Simulation summary

1. wurtzite GaN (space group P63mc), Mn on Ga's site next to interstitial F, charge -1, spin 2, about Cs symmetry, nucleus: Mn with 1 F at 1.82 Å and 4 N at 1.95 to 2.08 Å, part of the defect and with the most spin: DD-PBE0 on HSE06 geometries (remark: not checked against measurements) manganese-55 quadrupolar coupling constant 22.3 MHz
2. zircon-type hafnium silicate, Mn on the Hf site, charge -2, spin 5/2, about D2d symmetry, nucleus: Mn with 8 O at 2.17 to 2.42 Å, part of the defect and with the most spin: HSE06 (remark: not checked against measurements) manganese-55 quadrupolar coupling constant 32.3 MHz, ηQ 0.00